Computed values

DFT (r2SCAN) run on indium gallium oxide (amorphous, 1 In per 2 Ga), Ga atom (bonded to 4 O at 1.81 to 1.89 Å), defect-free, quenched sample 4 (remark: such values missed their lab check; a learned potential made the glass) finished: ⁷¹Ga quadrupolar coupling constant C_Q = -12.2 MHz, asymmetry parameter of the nuclear quadrupole interaction = 0.38
DFT (r2SCAN) run on gallium zinc oxide (amorphous, 5 Ga per 1 Zn), Ga atom (bonded to 4 O at 1.83 to 1.87 Å) (the 3rd highest in coupling of 3 such), defect-free, quenched sample 7 (remark: such values missed their lab check; a learned potential made the glass) finished: ⁷¹Ga quadrupolar coupling constant C_Q = -11.1 MHz, asymmetry parameter of the nuclear quadrupole interaction = 0.53
HSE06 on r2SCAN geometries run on a-In–Ga–Zn–O with cation ratio In:Ga:Zn = 3:2:1, Ga atom (bonded to 4 O; 3.70 Å from the defect) at an O vacancy (charge +2; the missing O was bonded to 1 In, 1 Ga and 2 Zn; nearest metals In at 2.2 Å, Zn at 2.3 Å, Ga at 2.5 Å, Zn at 2.6 Å and In at 3.6 Å) (remark: such values missed their lab check; a learned potential made the glass; includes a lasting rearrangement of the glass) finished: ⁷¹Ga quadrupolar coupling constant C_Q = 3.9 MHz
LAK on r2SCAN geometries run on gallium zinc oxide (amorphous, 1 Ga per 1 Zn), Ga atom (bonded to 4 O; 3.55 Å from the defect) (the lower in coupling of 2 such) at interstitial H (charge +1; as a hydroxyl; nearest metals Zn at 2.4 Å, Ga at 2.4 Å, Zn at 2.4 Å, Ga at 2.6 Å and Zn at 3.0 Å) (remark: such values missed their lab check; a learned potential made the glass) finished: ⁷¹Ga quadrupolar coupling constant C_Q = -8.9 MHz
HSE06 on r2SCAN geometries run on indium gallium oxide (amorphous, 1 In per 5 Ga), Ga atom (bonded to 5 O; 2.79 Å from the defect) at interstitial H (charge -1; as a hydroxyl; nearest metals Ga at 2.3 Å, Ga at 2.8 Å, Ga at 2.8 Å, Ga at 2.8 Å and Ga at 3.2 Å) (remark: such values missed their lab check; a learned potential made the glass; the structure isn't a minimum in HSE06; metals trap two of the electrons, and in HSE06 such forms are almost never as stable as charge +1) finished: ⁷¹Ga quadrupolar coupling constant C_Q = -10.4 MHz
DFT (r2SCAN) run on gallium zinc oxide (amorphous, 1 Ga per 2 Zn), Ga atom (bonded to 4 O; 3.36 Å from the defect) at interstitial H (charge +1; as a hydroxyl; nearest metals Zn at 2.4 Å, Zn at 2.5 Å, Ga at 2.6 Å, Zn at 2.7 Å and Ga at 3.4 Å) (remark: such values missed their lab check; a learned potential made the glass; includes a lasting rearrangement of the glass; the sign means little, as η is near 1) finished: ⁷¹Ga quadrupolar coupling constant C_Q = -19.5 MHz, asymmetry parameter of the nuclear quadrupole interaction = 0.98
DFT (r2SCAN) run on a-In–Ga–Zn–O with cation ratio In:Ga:Zn = 2:3:1, Ga atom (bonded to 5 O; 2.58 Å from the defect) at interstitial H (charge +1; as a hydroxyl; nearest metals Ga at 2.6 Å, Ga at 2.6 Å, In at 2.7 Å, Zn at 2.8 Å and Ga at 2.8 Å) (remark: such values missed their lab check; a learned potential made the glass; includes a lasting rearrangement of the glass; the sign means little, as η is near 1) finished: ⁷¹Ga quadrupolar coupling constant C_Q = -22.5 MHz, asymmetry parameter of the nuclear quadrupole interaction = 0.90
DFT (r2SCAN) run on gallium zinc oxide (amorphous, 2 Ga per 1 Zn), Ga atom (bonded to 4 O; 2.96 Å from the defect) at an O vacancy holding one H (charge -1; as H on metal; the missing O was bonded to 2 Ga and 1 Zn; nearest metals Zn at 1.8 Å, Ga at 1.8 Å, Ga at 2.4 Å, Ga at 3.0 Å and Ga at 3.2 Å) (remark: such values missed their lab check; a learned potential made the glass; it may ionize in a larger cell; metals trap two of the electrons; the sign means little, as η is near 1) finished: ⁷¹Ga quadrupolar coupling constant C_Q = -18.7 MHz, asymmetry parameter of the nuclear quadrupole interaction = 0.90
DFT (r2SCAN) run on Ga₂O₃ with an amorphous structure, Ga atom (bonded to 5 O at 1.83 to 2.17 Å), defect-free, quenched sample 8 (remark: such values missed their lab check; a learned potential made the glass; the sign means little, as η is near 1) finished: ⁷¹Ga quadrupolar coupling constant C_Q = -19.4 MHz, asymmetry parameter of the nuclear quadrupole interaction = 0.93
HSE06 on r2SCAN geometries run on amorphous In-Ga-Zn oxide (In:Ga:Zn = 1:4:1), Ga atom (bonded to 4 O; 2.73 Å from the defect) at interstitial H (charge -1; as a hydroxyl; nearest metals In at 2.4 Å, Ga at 2.5 Å, Ga at 2.7 Å, In at 2.8 Å and In at 2.8 Å) (remark: such values missed their lab check; a learned potential made the glass; metals trap two of the electrons, and in HSE06 such forms are almost never as stable as charge +1; includes a lasting rearrangement of the glass) finished: ⁷¹Ga quadrupolar coupling constant C_Q = -8.9 MHz
LAK on r2SCAN geometries run on indium gallium oxide (amorphous, 2 In per 1 Ga), Ga atom (with a share of the trapped electrons; neighbours O at 1.82, 1.86, 1.92 and 1.94 Å; nearest metal In at 3.01 Å; 1.99 Å from the defect) at an O vacancy (charge 0; the missing O was bonded to 1 In and 2 Ga; nearest metals Ga at 1.7 Å, Ga at 2.0 Å, In at 2.4 Å, In at 2.9 Å and Ga at 3.7 Å) (remark: such values missed their lab check; a learned potential made the glass; it may ionize in a larger cell) finished: ⁷¹Ga quadrupolar coupling constant C_Q = 14.2 MHz, asymmetry parameter of the nuclear quadrupole interaction = 0.84
DFT (r2SCAN) run on indium gallium oxide (amorphous, 1 In per 1 Ga), Ga atom (bonded to 4 O; 3.61 Å from the defect) at an O vacancy (charge 0; the missing O was bonded to 3 In and 1 Ga; nearest metals Ga at 1.6 Å, In at 2.1 Å, In at 2.6 Å, In at 2.6 Å and Ga at 3.6 Å) (remark: such values missed their lab check; a learned potential made the glass) finished: ⁷¹Ga quadrupolar coupling constant C_Q = 15.2 MHz, asymmetry parameter of the nuclear quadrupole interaction = 0.40
LAK on r2SCAN geometries run on a-In–Ga–Zn–O with cation ratio In:Ga:Zn = 1:3:6, Ga atom (bonded to 4 O; 3.00 Å from the defect) at an O vacancy (charge +2; the missing O was bonded to 1 Ga and 2 Zn; nearest metals Zn at 2.3 Å, Zn at 2.4 Å, Ga at 2.5 Å, Zn at 2.9 Å and Ga at 3.0 Å) (remark: such values missed their lab check; a learned potential made the glass) finished: ⁷¹Ga quadrupolar coupling constant C_Q = -14.8 MHz
HSE06 on r2SCAN geometries run on a-In–Ga–Zn–O with cation ratio In:Ga:Zn = 1:3:2, Ga atom (bonded to 4 O at 1.82 to 1.90 Å), defect-free, quenched sample 6 (remark: such values missed their lab check; a learned potential made the glass) finished: ⁷¹Ga quadrupolar coupling constant C_Q = 16.0 MHz
LAK on r2SCAN geometries run on InGaZnO₄ with an amorphous structure, Ga atom (with a share of the trapped electrons; neighbours O at 1.87, 1.89 and 1.90 Å; nearest metal Zn at 2.63 Å; 1.89 Å from the defect) at an O vacancy holding one H (charge -1; as H on metal; the missing O was bonded to 1 Ga and 3 Zn; nearest metals Zn at 1.6 Å, Zn at 1.8 Å, Ga at 1.9 Å, Zn at 2.0 Å and In at 3.4 Å) (remark: such values missed their lab check; a learned potential made the glass; metals trap two of the electrons, and in HSE06 such forms are almost never as stable as charge +1) finished: ⁷¹Ga quadrupolar coupling constant C_Q = -11.1 MHz, asymmetry parameter of the nuclear quadrupole interaction = 0.58